Simulation summary

According to r2SCAN molecular dynamics, one impact of a neutral 15 eV Ar atom on reconstructed variant of F-bearing amorphous Al2O3 (incidence along the surface normal, impact parameter 1.32 Å with respect to F at height 0.7 Å and 1.45 Å with respect to Al at depth 0.5 Å, surface temperature 0 K, depth counted downward from the top host atom) (remark: one trajectory, not a mean; a learned potential made the glass) has a substrate kinetic energy Ek at 1.3 fs of 0.00 eV, a substrate kinetic energy Ek at 8.9 fs of 0.00 eV, a substrate kinetic energy Ek at 16.7 fs of 0.06 eV, a substrate kinetic energy Ek at 24.9 fs of 1.26 eV, a substrate kinetic energy Ek at 34.3 fs of 4.00 eV and a substrate kinetic energy Ek at 44.7 fs of 4.20 eV.

According to DFT-LDA, layered hexagonal (held flat) GaN with Ca on 8.33% of the cation sites and Zr on 8.33% of the cation sites (clamped to the wurtzite phase's (0001) plane at +2% biaxial strain, one quasi-random Ga40Ca4Zr4N48 cell) (remark: not checked against measurements) has a relative energy with respect to the wurtzite film of 331.8 meV per formula unit.

According to PBEsol (partly with r2SCAN force constants) + T-matrix and Boltzmann transport, Pb on In's site in zinc-blende InAs [F-43m] (charge +1, no free-carrier scattering, 1e20 defects/cm³) (remark: the same calculation in r2SCAN missed its lab check on dopants that give free carriers; the defect's scattering is probably a little low; the host's gap nearly or wholly closes in this functional) has a LTC at 300 K with the defect modelled solely by changes in interatomic force constants of 19.3 W m⁻¹ K⁻¹.

At the r2SCAN ΔSCF level, an O atom (of a hydroxyl; neighbours Zn at 2.01 Å (which has 4 O), Zn at 2.04 Å (4 O), Zn at 2.11 Å (4 O); H at 0.992 Å; 0.99 Å from the defect) at interstitial H (charge -1; as a hydroxyl; nearest metals Zn at 2.4 Å, Ga at 2.4 Å, Zn at 2.5 Å, Zn at 2.7 Å and Zn at 2.7 Å) in non-crystalline Ga-Zn oxide of metal composition Ga:Zn = 1:5 (remark: a learned potential made the glass; metals trap two of the electrons, and in HSE06 such forms are almost never as stable as charge +1; includes a lasting rearrangement of the glass; without the cell's charged background, about 0.2 eV higher per unit of positive charge) shows a ΔBE(O 1s) relative to the O mean in the defect-free film of 0.65 eV.